Computed values

| Formula | Space group | System | Theory | Remark | Mean electron effective mass [electron masses] |
|---|---|---|---|---|---|
| Cd4HgSe2Te3 | R3m, No. 160 | - | EV93 | - | 0.07 |
| Cd2HgSTe2 | Imm2, No. 44 | - | LAK | - | 0.07 |
| In3BP4 | Pmm2 | - | PBEsol | - | 0.29 |
| Ba2BiKO | P4/mmm, No. 123 | - | mBJ | - | 0.22 |
| Au3S4TiTl | P-43m, No. 215 | - | vdW-DF-cx | - | 0.36 |
| HgPb2Se5Sn2 | Cm, No. 8 | - | rev-vdW-DF2 | - | 0.18 |
| As4B4GaSb | I-4, No. 82 | - | LDA | - | 0.30 |
| Ac4Cl4SSe3 | P-43m, No. 215 | - | PBEsol | - | 0.62 |
| Hf2SSe3 | C2/m, No. 12 | - | r²SCAN+D3(BJ) | doubtful | 0.50 |
| Br3ClNa2Pd | Amm2, No. 38 | - | vdW-DF3-opt1 | - | 0.54 |
| O6Sc2SiZn | R3, No. 146 | - | LDA+U | - | 1.93 |
| CdZn2S3 | I-4m2 | +1.5% biaxial strain in the (001) plane | LDA | - | 0.14 |
| Br2CaHg | R-3m, No. 166 | - | WC | - | 0.86 |
| Ag2BGaSe3Te | P1, No. 1 | - | r²SCAN | - | 0.13 |
| Sn3Se4TeS | Cm | - | vdW-DF3-opt2 | doubtful: the gap is so narrow that the bands may be inverted | 0.25 |
| RbTaSI3Cl | P1 | - | PBEsol | doubtful | 1.41 |
| AlIn3N6Sc2 | C2/m, No. 12 | - | LDA | - | 0.22 |
| HfN2Zn | R-3m, No. 166 | - | r²SCAN | doubtful | 0.51 |
| NaPSn | R3m, No. 160 | - | r²SCAN | - | 0.28 |
| Cd2HgZnS4 | P-4m2 | - | AM05 | - | 0.10 |
| PdSe8SrV2 | P-3, No. 147 | - | vdW-DF-cx | doubtful: the gap is so narrow that the bands may be inverted | 0.50 |
| GeMg3S4 | I-42m, No. 121 | - | TM | - | 0.52 |
| CdGeNa2Se2Te2 | C2, No. 5 | - | BLYP+D3(BJ) | doubtful: it relaxed to a cell whose proportions differ from the given one's by over 8% | 0.13 |
| ClLiMgSe | R3m, No. 160 | - | TASK | - | 0.35 |